crystal; system; theory; remark; kinematic minimum of the He ion energy for producing the threshold recoil [eV]; kinematic minimum of the Ne ion energy for producing the threshold recoil [eV]; kinematic minimum of the Ar ion energy for producing the threshold recoil [eV]; kinematic minimum of the Kr ion energy for producing the threshold recoil [eV]; kinematic minimum of the Xe ion energy for producing the threshold recoil [eV]; electron beam energy at the knock-on threshold [keV]
initially bare Ge(100), with buckled dimers (p(2×2)), then modified (added Br: 1.6 per nm²); recoil ejection of Br from the surface, kick along the outward normal to the Br atom, which has 1 Br-Ge bond to the surface and is outermost, 1.28 nm² cell at 0 K; r²SCAN molecular dynamics; "this method missed its lab check on differences between elements' cohesive energies; from the kinematics of one elastic head-on hit from behind, so not a sputtering threshold"; 20.8; 5.86; 4.24; 3.77; 4.01; 123